DFT results

Crystal & Space group & Case & Functional & Remark & Result \\
\hline
Ru2Al3 & I4/mmm, #139 & Fe at the Al position (next to 6 Al and 8 Ru), sublattice concentration 1/15 & PBEsol+DMFT & - & largest persistent d-electron local moment in the paramagnet 2.533 μB; largest equal-time local magnetic moment of any d shell 2.781 μB \\
CdO & I4/mcm & (100) surface, 7.6 Å film & PBEsol & - & electron affinity χ 4.88 eV \\
ZrNi2In5(100) slab & I4/mmm, #139 & 4.3 Å slab & HSE06 & doubtful: it includes the strain energy of another functional's geometry & surface energy γ 1.16 J/m^2 \\
Al2AsBi(110) slab & I-42d, #122 & 10.6 Å slab & HSE06 & - & ionization potential (IP) 5.16 eV \\
Bi2O2Te & I4/mmm, #139 & H at the O position, with 25% hydrogen & PBEsol & - & cell length a 3.981 Å; c 12.48 Å; average bond length at the dopant site (4 nearest neighbors) 2.381 Å; relative change in volume per atom -0.487 % \\
Ta11TiAl3C9 & Cm, #8 & middle dopant pair & HSE06 & doubtful: it includes the strain energy of another functional's geometry & defect pairing energy (negative when pairing is favourable) 0.230 eV \\
ScMo5 & Cmmm, #65 & - & PBEsol & - & lowest Γ-point phonon frequency excluding acoustic modes (imaginary reported as negative) 179.1 cm-1 \\
Cu6Zn5Ge & P2/m & (001) surface, 12.7 Å film & r2SCAN & - & work function 4.74 eV \\
Y8P3Se4S & R-3m & neutral Se interstitial, 32-atom cell & HSE12s & - & electronic DOS in a window of about ±0.4 eV centered on the Fermi energy 0.282 states/eV per atom \\
HfZr2TaSe8 & P2/m, #10 & neutral vacant Se site (next to 2 Hf and 1 Zr), supercell size: 24 atoms, reference: pure elements & PET-MAD-S 1.6 (machine-learned potential) & doubtful: it includes the strain energy of another functional's geometry & energy of formation 3.67 eV \\
Mg5LaAg4 & P4/mmm, #123 & neutral vacant Ag site (site 2 of 2), 40 atoms per supercell & TM & - & electronic DOS in a window of about ±0.4 eV centered on the Fermi energy 0.472 states/eV per atom \\
RhCo2Al4 & R-3m, #166 & neutral vacant Co site, supercell size: 28 atoms, reference: pure elements & PET-OMat-S (machine-learned potential) & - & energy of formation 0.85 eV \\
Ru2PtAl3 & Cmmm & Zn substituting for Al (14-fold site), 1 in 12 & HSE06 & - & energy of substitution 1.98 eV \\
PtAuGa2 & P-3m1, #164 & Cu at the Au position, sublattice concentration 1/9 & r2SCAN & - & cell length a 3.912 Å; c 5.361 Å; average bond length at the dopant site (8 nearest neighbors) 2.612 Å; relative change in volume per atom -0.944 % \\
Ge2SeTe & R3m & - & MACE-MPA-0 (machine-learned potential) & - & shear modulus (VRH average) 12.49 GPa; polycrystalline Young's modulus (Hill) 32.92 GPa; elastic modulus C11 75.19 GPa; elastic modulus C12 23.21 GPa; elastic modulus C13 20.29 GPa; elastic modulus C33 27.73 GPa \\
Ag2In2Sn & P4/mbm, #127 & - & PBEsol & - & atomic volume 21.8 Å³/atom \\
ZrCo5 & F-43m, #216 & neutral vacant Zr site, supercell of 24 atoms, under cobalt-rich conditions & MACE-MPA-0 (machine-learned potential) & - & energy of formation 3.76 eV \\
TiMo3Se8 & P-6m2, #187 & - & r2SCAN & - & electronic DOS in a window of about ±0.4 eV centered on the Fermi energy 0.154 states/eV per atom \\
V9Ir(110) slab & C2/m, #12 & 7.9 Å slab & LDA & doubtful: it includes the strain energy of another functional's geometry & surface energy γ 3.42 J/m^2 \\
Sc9ZrIn2 & P4/mmm, #123 & Y at the Sc position (site 1 of 4), sublattice concentration 1/18 & r2SCAN & - & energy of substitution 0.32 eV \\
La2Au(001) slab & Pnma, #62 & 18.8 Å slab & PET-OMAD-S (machine-learned potential) & - & surface energy γ 0.77 J/m^2 \\
Ga3Al2P2Sb3(010) slab & Cm, #8 & 8.3 Å slab & r2SCAN & - & ionization potential (IP) 5.15 eV \\
Hf2Ti2BiSb & I4mm, #107 & - & SevenNet-0 (machine-learned potential) & without LO-TO splitting & ω_max(Γ) 228 cm-1 \\
NbCo(10-10) slab & P6_3/mmc, #194 & 4.3 Å slab & BEEF-vdW & - & total magnetic moment per atom 0.53 μ_B/atom \\